First-principles data

According to DFT-r2SCAN, Pb3CdSnTe5 in R3m, No. 160 (+0.8% equibiaxial strain in (0001)) has a hole effective mass (harmonic mean over directions) of 0.199 m_0, an E_strain of 0.823 meV per atom and an average in-plane normal stress (+ tensile, − compressive) of 0.522 GPa.

At the DFT-r2SCAN level, Cd4ZnS5 in R3m (+2.4% biaxial strain in the (0001) plane) shows a volume of 24.9 A^3/atom.

According to r2SCAN+SOC, ordered In0.75Ga0.25P0.75Sb0.25 in Amm2, No. 38 has a volume of 26.4 A^3/atom.

According to r2SCAN50, SrCaLa2CoTe2O12 in R3, No. 146 has a theoretical energy gap of 8.01 eV.